trigonal HgMg2F6 (P-31m, trigonal) by DFT (r2SCAN) -> theoretical band gap 3.60 eV
monoclinic Zn2Ge2AsP3 (C2, monoclinic) by hybrid DFT (HSE06) -> magnetic moment 0.00 μB/atom
tetragonal SnAlCuSe4 (I-4, tetragonal) by r²SCAN+rVV10 -> magnetic moment 0.00 μB/atom
tetragonal BeZn3O4 (I-42m, tetragonal) by DFT (r2SCAN) -> formation energy -1.93 eV/atom